* Ga2Ca2Sr [I4/mmm], (100) face, 7.3 Å film: PET-MAD-S 1.6 (machine-learned potential) surface energy γ 0.62 J m-2
* tristrontium diphosphide [P-3m1], (10-10) face, 17.6 Å film: r²SCAN surface energy γ 1.18 J m-2
* AlCu2Ag [Pmmn], (100) face, 8.6 Å film: HSE06 (remark: doubtful: it includes the strain energy of another functional's geometry) surface energy γ 1.16 J m-2
* Ir8Ni3 [C2/m], (001) surface, 9.3 Å film: MS0 (remark: doubtful: it includes the strain energy of another functional's geometry) surface energy γ 3.81 J m-2
* Zn2CdSe2Te [P3m1], (11-20) face, 8.4 Å film: PET-OMAD-S+D3(BJ) (machine-learned potential) surface energy γ 0.55 J m-2
* HfZr2MoC4 [R3m], (11-20) surface, 4.8 Å film: r2SCAN+SOC (remark: doubtful: it includes the strain energy of another functional's geometry) surface energy γ 3.33 J m-2
* HfY2N3 [P-3m1], (10-10) face, 8.6 Å film: BEEF-vdW (remark: doubtful: it includes the strain energy of another functional's geometry) surface energy γ 2.23 J m-2
* GaPd2MgSr [I-4m2], (100) face, 6.3 Å film: PET-OMat-S (machine-learned potential) surface energy γ 0.79 J m-2
* SrPdSi [P213], (001) surface, 6.5 Å film: SCAN+rVV10 (remark: doubtful: it includes the strain energy of another functional's geometry) surface energy γ 1.23 J m-2
* In3CuPt2La3 [P-62m], (10-10) face, 13.3 Å film: AM05 (remark: doubtful: it includes the strain energy of another functional's geometry) surface energy γ 1.32 J m-2
* AlVO3 [P21/m], (100) face, 14.7 Å film: PET-OMat-S (machine-learned potential) (remark: not the ground state) surface energy γ 1.44 J m-2
* SnMn [P6/mmm], (10-11) face, 4.2 Å film: GGA-PBEsol surface energy γ 1.56 J m-2
* Ni3Ta2Ge [P63/mmc], (10-10) face, 4.2 Å film: SevenNet-l3i5 (machine-learned potential) surface energy γ 2.06 J m-2
* cubic boron monophosphide, (110) face, 14.4 Å film: LDA (remark: doubtful: it includes the strain energy of another functional's geometry) surface energy γ 2.35 J m-2
* SnGe7C2 [I-4m2], (100) face, 3.7 Å film: LDA (remark: doubtful: it includes the strain energy of another functional's geometry) surface energy γ 0.79 J m-2
* TlO4Br [Pnma], (001) face, 3.8 Å film: MS0 (remark: doubtful: it includes the strain energy of another functional's geometry) surface energy γ 0.12 J m-2
* Pd2YSi [P63/mmc], (11-20) face, 10.6 Å film: GGA-PBEsol surface energy γ 1.55 J m-2
* Cu3Zr [P63/mmc], (0001) face, 4.2 Å film: r2SCAN+SOC surface energy γ 1.81 J m-2
* Mo4W4Nb3 [C2/m], (100) face, 14.3 Å film: GGA-PBEsol surface energy γ 3.72 J m-2
* CuGaAl [P4/nmm], (100) surface, 16.3 Å film: SevenNet-0 (machine-learned potential) surface energy γ 0.81 J m-2
* Pt5Co [P-62m], (10-10) face, 12.3 Å film: PET-OMat-S (machine-learned potential) surface energy γ 2.02 J m-2
* AgPdSc [I4mm], (100) face, 8.5 Å film: r²SCAN surface energy γ 1.57 J m-2
* Ni2PtSi4 [R-3m], (11-20) face, 9.2 Å film: GGA-PBEsol surface energy γ 1.72 J m-2
* Au2SiTe4 [I-42m], (101) face, 5.2 Å film: PET-OMat-S (machine-learned potential) surface energy γ 0.15 J m-2